| Compound | Space group | System | Functional | Remark | Result | experiment |
|---|---|---|---|---|---|---|
| NbW<sub>2</sub>S<sub>3</sub>Se<sub>3</sub> | Cm, #8 | - | DFT-LDA | - | density of states within about 0.2 eV of the Fermi level 0.339 states/eV per atom | - |
| zinc-blende GaP | F-43m | - | HSE06 hybrid DFT | - | theoretical smallest direct gap 2.828 eV | smallest direct gap 2.78 eV (298 K, at zone centre) |
| alpha-BeO | - | +2% axial strain along [1-100] at fixed cross-section | GGA-PBEsol | - | theoretical smallest direct gap 7.268 eV | unstrained BeO (wurtzite, P63mc): band gap 10.5 eV (approximate value) |
| YLaMg<sub>4</sub> | F-43m, #216 | - | HSEsol | without LO-TO splitting | top optical phonon 318 cm-1 | - |
| Ca2PtO4 | Cmmm | - | r2SCAN meta-GGA | without LO-TO splitting | top optical phonon 544 cm-1 | - |
| LuScB2O6 | R-3 | +1% uniaxial strain along [0001], other dimensions held | r2SCAN meta-GGA | - | lowest optical phonon at the zone centre (negative if imaginary) 130.8 cm⁻¹ | - |
| MgCu<sub>2</sub>GeS<sub>2</sub>Te<sub>2</sub> | Fmm2, #42 | at the lattice parameters of Cu<sub>2</sub>CdGeS<sub>2</sub>Te<sub>2</sub> | r2SCAN meta-GGA | - | lowest optical phonon at the zone centre (negative if imaginary) 58.97 cm⁻¹ | - |
| Sn<sub>2</sub>PbZnS<sub>2</sub>Se<sub>2</sub> | P2/m, #10 | - | optB88-vdW | doubtful: the cell and its end members may not have kept one structure | energy of mixing from PbSnSSe and ZnSnSSe in the P2/m structure 48.61 meV/atom | - |
| YZrPtPd | F-43m | - | MACE-MPA-0 (machine-learned potential) | without LO-TO splitting | top optical phonon 156 cm-1 | - |
| ordered AlAs<sub>0.75</sub>Sb<sub>0.25</sub> | R3m, #160 | at the lattice parameters of Ga<sub>4</sub>As<sub>3</sub>Sb | GFN1-xTB (tight binding) | - | lowest optical phonon at the zone centre (negative if imaginary) 29.55 cm⁻¹ | - |
| Ga<sub>3</sub>PtBa | I4mm, #107 | - | PET-OMAD-S (machine-learned potential) | - | bulk modulus 67 GPa | - |
| ordered Ge<sub>0.6</sub>Si<sub>0.4</sub> | Imm2, #44 | - | PET-OMAD-S (machine-learned potential) | - | lowest optical phonon at the zone centre (negative if imaginary) 63.24 cm⁻¹ | - |
| InCo<sub>2</sub>Sc | Fm-3m, #225 | - | r2SCAN meta-GGA | - | energy of formation -0.17 eV/atom | - |
| BeZn2CdSeTe3 | Pm | - | GGA-PBEsol | - | mean electron mass 0.11 m_e | - |
| Ta<sub>2</sub>Se<sub>3</sub> | P2<sub>1</sub>/m, #11 | - | r²SCAN+SOC | - | density of states within about 0.2 eV of the Fermi level 0.373 states/eV per atom | - |
| Cd2Hg3S3Se2 | Imm2 | -2.4% biaxial strain in the (001) plane | r2SCAN meta-GGA | - | energy relative to the unstrained cell 4.195 meV/atom; mean in-plane stress, positive in tension -1.050 GPa | - |